Simulation summary

crystal, symmetry, system, method, remark, result
Y4PtGa3, P1, "neutral Ga vacancy (site 1 of 3), 32-atom cell, from the pure elements", r2SCAN+SOC, doubtful: it includes the strain energy of another functional's geometry, energy of formation 2.33 eV
MgSc2RuC, P4/mmm, "neutral scandium vacancy (VSc), 30-atom cell, chemical potentials of the pure elements", r2SCAN+SOC, doubtful: it includes the strain energy of another functional's geometry, energy of formation 3.04 eV
Cd3Pb2Sn3S8, Pmm2, -, SCAN, doubtful: it includes the strain energy of another functional's geometry, Pb5Sn3S8–Cd5Sn3S8 mixing energy (Pmm2 endmembers as reference) 30.00 meV atom⁻¹
Heusler MnCo2Si, Fm-3m, "Zn substituting for Co, 1 in 16", DFT-r2SCAN, -, cell length a 5.611 Å; average of the 8 shortest interatomic distances from the doping site 2.479 Å; atomic volume change ΔΩ/Ω0 1.394 %
MgCN2, R-3m, "Sn substituting for Mg, 1 in 8", DFT-HSE06, -, calculated largest energy gap near the Fermi level 3.025 eV; calculated energy gap between occupied and unoccupied states 3.025 eV
SrAgAl5Ga, P4mm, -, HSE12s, -, "near-Fermi-level density of states (DOS, window half-width ≈ 0.4 eV) 0.243 states/eV per atom; SrAgAl6–SrAgGa6 mixing energy (P4/mmm endmembers as reference) -34.65 meV atom⁻¹"
Au8Sn2SiGeSb4, C2/m, -, DFT-r2SCAN, -, V/N 21.9 Å^3/atom
Sr4In2N, I41/amd, "P substituting for N, 1 in 4", DFT-r2SCAN, -, cell length a 5.359 Å; unit cell dimension c 31.00 Å; average of the 6 shortest interatomic distances from the doping site 2.840 Å; atomic volume change ΔΩ/Ω0 5.789 %
NbTi2Mo2S10, Cm, "sheet, 2-layer slab", rVV10, -, cleaving energy 0.49 J/m^2
ordered Ga0.5Al1.5NP, P3m1, -, DFT-r2SCAN, -, cell length a 3.503 Å; unit cell dimension c 11.54 Å; theoretical density 3.259 g/cc; average nearest-neighbor distance 2.063 Å; minimum atomic pair distance r_min 1.895 Å
Pd5Te, C2/m, "(0 1 0) face, 4.0 Å thick film", DFT-PBEsol, doubtful, "near-Fermi-level density of states (DOS, window half-width ≈ 0.2 eV) 1.052 states/eV per atom"
Hg2Zn3Se3Te2, R3m, "(11-20) surface, 4.2 Å film", DFT-HSE06, -, calculated band gap 2.58 eV